Within r2SCAN meta-GGA, Ga5InN5Sb in P3m1, no. 156 is found to have a volume of 15 Å³ per atom.
Within DFT (PBEsol), half-Heusler TiRhSb in F-43m is found to have a longitudinal speed of sound in a polycrystal of 5.422 km/s, a transverse speed of sound in a polycrystal of 2.736 km/s and an elastic Debye temperature of 344.7 K.
V4N2PAs in P-6m2, no. 187 was studied in r2SCAN meta-GGA, where its resistivity at 300 K equals 58 μΩ cm.
Within HSE06 hybrid DFT, iron platinum fluoride (FePtF6) in R-3, no. 148 is found to have a net magnetic moment of 0.5 μB per atom.
MoWC2 in P-1 was studied in DFT (PBEsol), where its formation energy equals 0.3 eV per atom.
Within DFT (PBEsol), tetragonal GaAgS2 is found to have a bulk modulus of 72 GPa. Measurements on GaAgS2 (I-42d) find a bulk modulus of 67 GPa (chalcopyrite).
Within rVV10, GeCl2 in P212121, no. 19 is found to have a lowest optical phonon at the zone centre (negative if imaginary) of 46.53 cm⁻¹.
Within r2SCAN+rVV10, La6Zr3O2 in I4/mmm is found to have a formation energy of -0.6 eV per atom.
half-Heusler IrTaGe was studied in AM05, where its formation energy equals -0.6 eV per atom.
In4SnGeS2 in I-4 was studied in DFT-LDA, where its bulk modulus equals 50 GPa.
Ti2IrNi3 in R-3m was studied in AM05, where its formation energy equals -0.5 eV per atom.
scandium hafnium nitride (ScHf2N2) in Immm, no. 71 was studied in MACE-MPA-0 (machine-learned potential), where its shear modulus (Hill average) equals 99.09 GPa, its Young's modulus (Hill average) equals 248.6 GPa, its Poisson's ratio (Hill average) equals 0.254, its longitudinal speed of sound in a polycrystal equals 5.417 km/s, its transverse speed of sound in a polycrystal equals 3.109 km/s and its elastic Debye temperature equals 427.3 K.